Computed values

r2SCAN meta-GGA predicts that Co2B (I4/mcm) (at 600 K) (remark: metallic, and in good metals electrons carry most of the heat; by PBEsol, their part is 49 W/(m K) at 300 K; the lattice part leaves out scattering by electrons, so may be too high) has a lattice thermal conductivity (κl) along [100] of 6.9 W m-1 K-1, a lattice contribution to the b-axis thermal conductivity of 6.9 W m-1 K-1 and a lattice thermal conductivity along the c axis of 6.7 W m-1 K-1.
r2SCAN meta-GGA gives Al11 N1 O15 (#1) (for T = 600 K) a lattice thermal conductivity (kL) of 12 W m-1 K-1, a lattice contribution to thermal conductivity in the isotopically pure limit of 12 W m-1 K-1, a lattice thermal conductivity at a crystallite size of 100 nm of 8.3 W m-1 K-1, a phonon thermal diffusivity of 3.1 mm²/s, a ρc_v of 3.96 MJ/(m³ K) and an anharmonic phonon line width in % of frequency (heat-capacity-weighted average) of 1.7.
r2SCAN meta-GGA gives Ca1 Li1 Mg1 N3 Si1 (#12) (for T = 300 K) a lattice thermal conductivity (κl) along [100] of 6.1 W m-1 K-1, a lattice contribution to the b-axis thermal conductivity of 4.6 W m-1 K-1 and a lattice thermal conductivity along the c axis of 6.0 W m-1 K-1.
r2SCAN meta-GGA gives wurtzite BeS (P63mc) (at 300 K) a lattice thermal conductivity (κl) along [100] of 120 W m-1 K-1, a lattice contribution to the b-axis thermal conductivity of 120 W m-1 K-1 and a lattice thermal conductivity along the c axis of 120 W m-1 K-1.
r2SCAN meta-GGA predicts that 8H-zinc sulfide (for T = 300 K) has a lattice thermal conductivity (κl) along [100] of 31 W m-1 K-1, a lattice contribution to the b-axis thermal conductivity of 31 W m-1 K-1 and a lattice thermal conductivity along the c axis of 23 W m-1 K-1. In experiments on ZnS (F-43m), the thermal conductivity is 27 W/(m K) (m-ZnS grade). In experiments on ZnS (wurtzite, P63mc), the thermal conductivity is 27 W/(m K) (in the basal plane).
r2SCAN meta-GGA gives ordered Mg0.5Hg0.5S (#26) (for T = 300 K) a lattice thermal conductivity (κl) along [100] of 2.8 W m-1 K-1, a lattice contribution to the b-axis thermal conductivity of 0.92 W m-1 K-1 and a lattice thermal conductivity along the c axis of 1.3 W m-1 K-1.
r2SCAN meta-GGA gives Ga1 Hf2 Pd2 Sb1 (#122) (for T = 600 K) a lattice thermal conductivity (kL) of 4.8 W m-1 K-1, a lattice contribution to thermal conductivity in the isotopically pure limit of 4.8 W m-1 K-1, a lattice thermal conductivity at a crystallite size of 100 nm of 3.1 W m-1 K-1, a phonon thermal diffusivity of 2.4 mm²/s, a ρc_v of 2.03 MJ/(m³ K) and an anharmonic phonon line width in % of frequency (heat-capacity-weighted average) of 1.3.
r²SCAN+U+rVV10 gives Cl8 Co1 Mg3 (#166) (for T = 300 K) a lattice thermal conductivity (kL) of 4.9 W m-1 K-1, a lattice contribution to thermal conductivity in the isotopically pure limit of 4.9 W m-1 K-1, a lattice thermal conductivity at a crystallite size of 100 nm of 3.7 W m-1 K-1, a phonon thermal diffusivity of 2.8 mm²/s, a ρc_v of 1.74 MJ/(m³ K) and an anharmonic phonon line width in % of frequency (heat-capacity-weighted average) of 2.3.
r2SCAN meta-GGA gives O2 Sm2 Te1 (#139) (for T = 600 K) a lattice thermal conductivity (kL) of 2.9 W m-1 K-1, a lattice contribution to thermal conductivity in the isotopically pure limit of 3.0 W m-1 K-1, a lattice thermal conductivity at a crystallite size of 100 nm of 2.6 W m-1 K-1, a phonon thermal diffusivity of 1.5 mm²/s, a ρc_v of 1.95 MJ/(m³ K) and an anharmonic phonon line width in % of frequency (heat-capacity-weighted average) of 3.5.
r²SCAN+U gives La1 Mn2 O12 Sr3 W2 (#1) (for T = 300 K) a lattice thermal conductivity (kL) of 2.7 W m-1 K-1, a lattice contribution to thermal conductivity in the isotopically pure limit of 2.7 W m-1 K-1, a lattice thermal conductivity at a crystallite size of 100 nm of 2.0 W m-1 K-1, a phonon thermal diffusivity of 1.0 mm²/s, a ρc_v of 2.59 MJ/(m³ K) and an anharmonic phonon line width in % of frequency (heat-capacity-weighted average) of 3.4.
r2SCAN meta-GGA predicts that La2 O6 Rh1 Sc1 (#14) (for T = 300 K) has a lattice thermal conductivity (κl) along [100] of 5.0 W m-1 K-1, a lattice contribution to the b-axis thermal conductivity of 4.5 W m-1 K-1 and a lattice thermal conductivity along the c axis of 5.0 W m-1 K-1.
r2SCAN meta-GGA predicts that Ti2Pd2GaBi (I-42d) (at 600 K) has a lattice thermal conductivity (kL) of 3.9 W m-1 K-1, a lattice contribution to thermal conductivity in the isotopically pure limit of 3.9 W m-1 K-1, a lattice thermal conductivity at a crystallite size of 100 nm of 2.2 W m-1 K-1, a phonon thermal diffusivity of 1.8 mm²/s, a ρc_v of 2.13 MJ/(m³ K) and an anharmonic phonon line width in % of frequency (heat-capacity-weighted average) of 1.7.
r2SCAN meta-GGA predicts that Mg3N2 (R-3c) (at 300 K) has a lattice thermal conductivity (kL) of 16 W m-1 K-1, a lattice contribution to thermal conductivity in the isotopically pure limit of 17 W m-1 K-1, a lattice thermal conductivity at a crystallite size of 100 nm of 11 W m-1 K-1, a phonon thermal diffusivity of 6.3 mm²/s, a ρc_v of 2.59 MJ/(m³ K) and an anharmonic phonon line width in % of frequency (heat-capacity-weighted average) of 1.0.
r²SCAN+U predicts that orthorhombic lithium vanadyl phosphate (for T = 300 K) has a lattice thermal conductivity (κl) along [100] of 2.7 W m-1 K-1, a lattice contribution to the b-axis thermal conductivity of 4.9 W m-1 K-1 and a lattice thermal conductivity along the c axis of 3.4 W m-1 K-1.
r²SCAN+U predicts that Fe1 Mg2 Nb1 O6 (#146) (for T = 300 K) has a lattice thermal conductivity (kL) of 7.7 W m-1 K-1, a lattice contribution to thermal conductivity in the isotopically pure limit of 7.8 W m-1 K-1, a lattice thermal conductivity at a crystallite size of 100 nm of 4.9 W m-1 K-1, a phonon thermal diffusivity of 2.6 mm²/s, a ρc_v of 2.94 MJ/(m³ K) and an anharmonic phonon line width in % of frequency (heat-capacity-weighted average) of 1.7.
r2SCAN meta-GGA predicts that NaReO4 (I41/a) (at 300 K) has a lattice thermal conductivity (κl) along [100] of 0.93 W m-1 K-1, a lattice contribution to the b-axis thermal conductivity of 0.93 W m-1 K-1 and a lattice thermal conductivity along the c axis of 0.84 W m-1 K-1.
r2SCAN meta-GGA predicts that α-NaFeO2-type SrHfN2 (#166) (for T = 300 K) has a lattice thermal conductivity (κl) along [100] of 7.7 W m-1 K-1, a lattice contribution to the b-axis thermal conductivity of 7.7 W m-1 K-1 and a lattice thermal conductivity along the c axis of 5.5 W m-1 K-1.
r²SCAN+rVV10 gives nickel gallium sulfide (#164) (for T = 300 K) a lattice thermal conductivity (kL) of 18 W m-1 K-1, a lattice contribution to thermal conductivity in the isotopically pure limit of 19 W m-1 K-1, a lattice thermal conductivity at a crystallite size of 100 nm of 9.0 W m-1 K-1, a phonon thermal diffusivity of 9.6 mm²/s, a ρc_v of 1.90 MJ/(m³ K) and an anharmonic phonon line width in % of frequency (heat-capacity-weighted average) of 0.81.
r2SCAN meta-GGA predicts that ordered Ga0.75Al0.25P (#121) (for T = 300 K) has a lattice thermal conductivity (kL) of 56 W m-1 K-1, a lattice contribution to thermal conductivity in the isotopically pure limit of 58 W m-1 K-1, a lattice thermal conductivity at a crystallite size of 100 nm of 12 W m-1 K-1, a phonon thermal diffusivity of 32 mm²/s, a ρc_v of 1.75 MJ/(m³ K) and an anharmonic phonon line width in % of frequency (heat-capacity-weighted average) of 0.58.
r²SCAN+U gives F2 Mn1 Ni1 O2 (#13) (for T = 300 K) a lattice thermal conductivity (kL) of 16 W m-1 K-1, a lattice contribution to thermal conductivity in the isotopically pure limit of 16 W m-1 K-1, a lattice thermal conductivity at a crystallite size of 100 nm of 10 W m-1 K-1, a phonon thermal diffusivity of 5.0 mm²/s, a ρc_v of 3.12 MJ/(m³ K) and an anharmonic phonon line width in % of frequency (heat-capacity-weighted average) of 0.83.
r²SCAN+U gives Ba2 Cu2 F12 Ni1 (#2) (for T = 600 K) a lattice thermal conductivity (κl) along [100] of 1.2 W m-1 K-1, a lattice contribution to the b-axis thermal conductivity of 1.2 W m-1 K-1 and a lattice thermal conductivity along the c axis of 1.0 W m-1 K-1.
r2SCAN meta-GGA gives Ge1 Hf3 O8 (#215) (for T = 600 K) a lattice thermal conductivity (kL) of 3.5 W m-1 K-1, a lattice contribution to thermal conductivity in the isotopically pure limit of 3.6 W m-1 K-1, a lattice thermal conductivity at a crystallite size of 100 nm of 2.8 W m-1 K-1, a phonon thermal diffusivity of 1.0 mm²/s, a ρc_v of 3.56 MJ/(m³ K) and an anharmonic phonon line width in % of frequency (heat-capacity-weighted average) of 4.5.
r²SCAN+rVV10 gives Ag5 Ba2 Se6 Y1 (#12) (for T = 300 K) a lattice thermal conductivity (kL) of 0.58 W m-1 K-1, a lattice contribution to thermal conductivity in the isotopically pure limit of 0.58 W m-1 K-1, a lattice thermal conductivity at a crystallite size of 100 nm of 0.51 W m-1 K-1, a phonon thermal diffusivity of 0.36 mm²/s, a ρc_v of 1.60 MJ/(m³ K) and an anharmonic phonon line width in % of frequency (heat-capacity-weighted average) of 7.2.
r²SCAN+rVV10 predicts that Zn3BeTe4 (I-42m) (at 300 K) has a lattice thermal conductivity (kL) of 16 W m-1 K-1, a lattice contribution to thermal conductivity in the isotopically pure limit of 17 W m-1 K-1, a lattice thermal conductivity at a crystallite size of 100 nm of 5.4 W m-1 K-1, a phonon thermal diffusivity of 11 mm²/s, a ρc_v of 1.45 MJ/(m³ K) and an anharmonic phonon line width in % of frequency (heat-capacity-weighted average) of 0.71.
r²SCAN+rVV10 gives tin monosulfide (#2) (for T = 300 K) a lattice thermal conductivity (kL) of 1.2 W m-1 K-1, a lattice contribution to thermal conductivity in the isotopically pure limit of 1.3 W m-1 K-1, a lattice thermal conductivity at a crystallite size of 100 nm of 1.1 W m-1 K-1, a phonon thermal diffusivity of 0.79 mm²/s, a ρc_v of 1.59 MJ/(m³ K) and an anharmonic phonon line width in % of frequency (heat-capacity-weighted average) of 6.0. Experimentally, SnS (Pnma) has a thermal conductivity of 3.03 W/(m K) (single crystal, 298 K, lattice part, before Se alloying).
r2SCAN meta-GGA predicts that Mg1 O6 Sn1 Te1 (#163) (for T = 600 K) has a lattice thermal conductivity (kL) of 4.3 W m-1 K-1, a lattice contribution to thermal conductivity in the isotopically pure limit of 4.3 W m-1 K-1, a lattice thermal conductivity at a crystallite size of 100 nm of 3.5 W m-1 K-1, a phonon thermal diffusivity of 1.3 mm²/s, a ρc_v of 3.23 MJ/(m³ K) and an anharmonic phonon line width in % of frequency (heat-capacity-weighted average) of 3.0.
r2SCAN meta-GGA gives Na1 S7 Si1 Y3 (#173) (for T = 600 K) a lattice thermal conductivity (kL) of 1.2 W m-1 K-1, a lattice contribution to thermal conductivity in the isotopically pure limit of 1.2 W m-1 K-1, a lattice thermal conductivity at a crystallite size of 100 nm of 1.0 W m-1 K-1, a phonon thermal diffusivity of 0.60 mm²/s, a ρc_v of 1.96 MJ/(m³ K) and an anharmonic phonon line width in % of frequency (heat-capacity-weighted average) of 3.9.
r2SCAN meta-GGA predicts that Ca2NCl (R-3m) (at 300 K) has a lattice thermal conductivity (κl) along [100] of 9.0 W m-1 K-1, a lattice contribution to the b-axis thermal conductivity of 9.0 W m-1 K-1 and a lattice thermal conductivity along the c axis of 4.1 W m-1 K-1.
r²SCAN+rVV10 gives S1 Se2 Zr1 (#11) (for T = 300 K) a lattice thermal conductivity (kL) of 7.1 W m-1 K-1, a lattice contribution to thermal conductivity in the isotopically pure limit of 7.3 W m-1 K-1, a lattice thermal conductivity at a crystallite size of 100 nm of 4.1 W m-1 K-1, a phonon thermal diffusivity of 4.2 mm²/s, a ρc_v of 1.67 MJ/(m³ K) and an anharmonic phonon line width in % of frequency (heat-capacity-weighted average) of 1.2.
r2SCAN meta-GGA predicts that B2CS (I-42d) (at 300 K) has a lattice thermal conductivity (kL) of 140 W m-1 K-1, a lattice contribution to thermal conductivity in the isotopically pure limit of 160 W m-1 K-1, a lattice thermal conductivity at a crystallite size of 100 nm of 52 W m-1 K-1, a phonon thermal diffusivity of 58 mm²/s, a ρc_v of 2.36 MJ/(m³ K) and an anharmonic phonon line width in % of frequency (heat-capacity-weighted average) of 0.15.
r²SCAN+rVV10 gives Ag1 Sc1 Te2 (#164) (for T = 300 K) a lattice thermal conductivity (κl) along [100] of 1.1 W m-1 K-1, a lattice contribution to the b-axis thermal conductivity of 1.1 W m-1 K-1 and a lattice thermal conductivity along the c axis of 0.81 W m-1 K-1.
r²SCAN+rVV10 gives As3 Ba3 Nb1 O1 (#62) (for T = 600 K) a lattice thermal conductivity (kL) of 1.1 W m-1 K-1, a lattice contribution to thermal conductivity in the isotopically pure limit of 1.1 W m-1 K-1, a lattice thermal conductivity at a crystallite size of 100 nm of 0.90 W m-1 K-1, a phonon thermal diffusivity of 0.86 mm²/s, a ρc_v of 1.28 MJ/(m³ K) and an anharmonic phonon line width in % of frequency (heat-capacity-weighted average) of 3.1.